DFT results

compound  space group  theory  result
Gd7BiNb8O32  C2, No. 5  DFT-r2SCAN  formation energy -3.3 eV per atom
Pr3Ag4Sn4  Immm, No. 71  DFT-r2SCAN  shear modulus 43 GPa; Young's modulus 109 GPa
NdGaGe2O7  P2_1/c, No. 14  r²SCAN+rVV10  bulk modulus 152 GPa
BaMg11 (312) surface  I4_1/amd, No. 141  DFT-r2SCAN  surface energy 0.8 J/m²